DFT results

V_W in the near-interface region of amorphous HfO2 on a WS2 monolayer, 3.1 Å into monolayer WS2 from interface 2, site bonded to 6 S; HSE06+D3(BJ) (remark: one site in one model; the carrier is trapped on other atoms nearby; not converged with the cell's size; this method missed its lab check); vertical +2→+1 CTL above the VBM of 1L WS2: 0.81 eV; relaxation energy after the vertical transition from charge +2 to +1: 0.17 eV; vertical +1→+2 CTL above the VBM of 1L WS2: 0.35 eV; relaxation energy after the vertical transition from charge +1 to +2: 0.29 eV; mass-weighted atomic displacement on charge capture or emission, ΔQ (+2/+1): 2.0 amu^½ Å